Simulation summary

[r2SCAN meta-GGA] PdN2O6, V_N[0] center in a sheet, 36-atom cell, from the pure elements: E_form = 1.98 eV
[SevenNet-l3i5 (machine-learned potential)] Rh6SrGe3Si (space group P-6m2), Si_i[0] center, 33-atom cell, from the pure elements: E_form = 1.27 eV
[r2SCAN+SOC] ZnPt4La (space group F-43m), V_La[0] center, 24-atom cell, from the pure elements (remark: doubtful: it includes the strain energy of another functional's geometry): E_form = 3.45 eV
[r2SCAN meta-GGA] RuV2Ta (space group F-43m), v_Ta[0] center, 32-atom cell, from the pure elements: E_form = 3.64 eV
[r2SCAN+D3(BJ)-ATM] Ga2In5As7 (space group R3m), V_In[0] center (site 2 of 5), 42-atom cell, from the pure elements (remark: doubtful: it includes the strain energy of another functional's geometry): E_form = 3.76 eV
[DFT (PBEsol)] In5GaPSb5 (space group Cm), neutral In vacancy (site 5 of 5), 36-atom cell, from the pure elements (remark: doubtful): E_form = 1.86 eV
[DFT-LDA] Al4Ga2P3As3 (space group Pm), V_Al[0] center (site 1 of 4), 24-atom cell, from the pure elements (remark: doubtful): E_form = 4.32 eV
[DFT (PBEsol)] AuBa2 (space group I4/mcm), V_Ba[0] center, 24-atom cell, Ba-rich: E_form = 1.11 eV
[DFT (PBEsol)] Ga5ZnAg6 (space group C2/m), Ag_Ga[0] center (next to 6 Ag and 6 Ga), 36-atom cell, from the pure elements: E_form = -0.03 eV
[rev-vdW-DF2] HfSnGe2O8 (space group Imm2), neutral Sn-on-Ge antisite (site 1 of 2), 36-atom cell, from the pure elements (remark: doubtful: it includes the strain energy of another functional's geometry): E_form = 0.62 eV
[PET-OMat-S (machine-learned potential)] LaNi4Au (space group P-6m2), neutral Ni vacancy (6-fold site), 36-atom cell, from the pure elements: E_form = 0.91 eV
[AM05] RhAgGeS4 (space group Imma), S_Ge[0] center, 28-atom cell, from the pure elements (remark: doubtful: it includes the strain energy of another functional's geometry): E_form = 2.65 eV
[r2SCAN meta-GGA] PbCuYbSe3 (space group Cmcm), V_Pb[0] center, 36-atom cell, from the pure elements: E_form = 2.09 eV
[DFT (PBEsol)] NbPt8 (space group I4/mmm), neutral O interstitial, 27-atom cell, Pt-rich: E_form = 2.14 eV
[DFT (PBEsol)] Mg2Sn2GeO8 (space group C2/m), neutral O vacancy (next to 1 Ge), 26-atom cell, from the pure elements: E_form = 4.47 eV
[DFT-LDA] Pt2Se3 (space group C2/m), V_Pt[0] center (next to 6 Se), 30-atom cell, Se-rich (remark: doubtful: it includes the strain energy of another functional's geometry): E_form = 2.23 eV
[r2SCAN+D3(BJ)] Sn5S8Se2 (space group P-3m1), neutral Se-on-S antisite (site 1 of 4), 45-atom cell, from the pure elements: E_form = 0.25 eV
[PET-OMAD-S (machine-learned potential)] La3Ga3Ge (space group Imm2), neutral Ga vacancy (next to 2 Ga), 35-atom cell, from the pure elements: E_form = 1.47 eV
[HSE06 hybrid DFT] Pd3Fe (space group P6_3/mmc), B_i[0] center, 24-atom cell, Fe-rich (remark: doubtful: it includes the strain energy of another functional's geometry): E_form = -0.09 eV
[SG4] AlGa3P3Sb (space group Amm2), Sb_Al[0] center, 32-atom cell, from the pure elements (remark: doubtful: it includes the strain energy of another functional's geometry): E_form = 2.30 eV
[r2SCAN meta-GGA] AlTa3B8 (space group P6/mmm), Ta_Al[0] center, 48-atom cell, from the pure elements: E_form = -1.53 eV
[rev-vdW-DF2] Pd3RhCa4 (space group P4/mmm), V_Pd[0] center (site 3 of 3), 32-atom cell, from the pure elements (remark: doubtful: it includes the strain energy of another functional's geometry): E_form = 1.03 eV
[BEEF-vdW] Au15Pt (space group P-6m2), Pt_Au[0] center (site 5 of 5), 32-atom cell, Pt-rich (remark: doubtful: it includes the strain energy of another functional's geometry): E_form = 0.02 eV
[SevenNet-l3i5 (machine-learned potential)] AlPtLaSi2 (space group I4mm), La_i[0] center, 45-atom cell, from the pure elements: E_form = 3.26 eV
[r2SCAN+D3(BJ)] In2MoSbO8 (space group Cmmm), V_O[0] center (next to 1 Mo), 24-atom cell, from the pure elements (remark: not the ground state; doubtful: it includes the strain energy of another functional's geometry): E_form = 4.58 eV
[DFT (PBEsol)] In8P7As (space group Pmmm), V_In[0] center (site 3 of 4), 32-atom cell, from the pure elements (remark: doubtful): E_form = 2.13 eV
[MS-B86bl] VZrO4F (space group C2/m), Zr_V[0] center, 28-atom cell, from the pure elements (remark: doubtful: it includes the strain energy of another functional's geometry): E_form = 0.69 eV
[r2SCAN+SOC] Sn4S3SeTe4 (space group Cm), V_Se[0] center, 48-atom cell, from the pure elements (remark: doubtful: it includes the strain energy of another functional's geometry): E_form = 0.99 eV
[WC] AlMoSr4O8 (space group Cmmm), Mo_i[0] center, 28-atom cell, from the pure elements (remark: doubtful: it includes the strain energy of another functional's geometry): E_form = 8.34 eV
[DFT (PBEsol)] V2Zr5C2N5 (space group P1), v_N[0] center (site 3 of 5), 28-atom cell, from the pure elements (remark: doubtful: the cells may differ in a second way, such as a distortion that only some of them made, so their differences needn't come from the stated change): E_form = 3.30 eV
[r2SCAN meta-GGA] In2B2PAs3 (space group Cm), As_B[0] center (site 1 of 2), 32-atom cell, from the pure elements: E_form = 0.46 eV
[HSE06 hybrid DFT] Sb4STe5, neutral Sb-on-Te antisite (site 2 of 3) in a sheet, 40-atom cell, from the pure elements (remark: doubtful: it includes the strain energy of another functional's geometry): E_form = 0.94 eV